First-principles data

compound  symmetry  case  measured  theory  result
rhombohedral NaInSe2  R-3m, no. 166  -  -  r2SCAN+rVV10  crystal density 5.19 g cm⁻³; energy above the convex hull of competing phases -63 meV per atom; E_coh per atom 3.31 eV atom⁻¹
hexagonal SrPaN2  P63/mmc, no. 194  -  -  PBEsol  formation energy per atom -1.4 eV atom⁻¹
LiNbO3-type MgTiO3  R3c  -  MgTiO3 (hexagonal, R-3): density = 3.85 g/cm³ (298 K)  r2SCAN  crystal density 3.92 g cm⁻³; energy above the convex hull of competing phases 21 meV per atom; E_coh per atom 6.20 eV atom⁻¹
monoclinic LiGa(CN2)2  C2/m, no. 12  -  -  HSE06  calculated direct band gap 3.97 eV
ilmenite-type TiSnO3  R-3  -  -  r2SCAN  formation energy per atom -2.5 eV atom⁻¹
trigonal NiSbTe  P3m1, no. 156  wavelength: 633, thickness: 10  -  PBE  lowest of the three principal plasma energies 4.16 eV; 633 nm reflectivity 67 %; Q_LSP (−ε′/ε″) at 633 nm 0.43; CIELAB lightness 85; color coordinate a* -1; CIELAB yellow-blue coordinate b* 6
monoclinic Be(SCN)2  C2, no. 5  -  -  LDA  crystal density 1.70 g cm⁻³
hexagonal LiCu2  P-62m, no. 189  -  -  r2SCAN  calculated electronic band gap 0.0 eV
TaOsPt4Si  P4/mmm  -  -  r2SCAN  formation energy per atom -0.6 eV atom⁻¹
monoclinic YCI  C2/m, no. 12  -  -  r2SCAN+rVV10  formation energy per atom -1.1 eV atom⁻¹
orthorhombic LiZrNbN3  Imm2, no. 44  -  -  PBEsol  cell volume per atom 11 Å^3/atom
orthorhombic barium cyanamide  Pnnm, no. 58  -  -  HSE06  calculated electronic band gap 4.8 eV
tolovkite (IrSbS)  P213, no. 198  -  -  r2SCAN  calculated direct band gap 1.86 eV
zinc-blende aluminum phosphide  F-43m, no. 216  -  smallest direct gap = 3.62 eV  HSE06  calculated direct band gap 4.20 eV
Ga2TeS2  I41md  -  -  r2SCAN, of the electrons alone, at long wavelengths  birefringence 0.076; optical refractive index 2.454
trigonal Ba3Ga3Si2AsO14  P321, no. 150  -  -  r2SCAN  cell volume per atom 14 Å^3/atom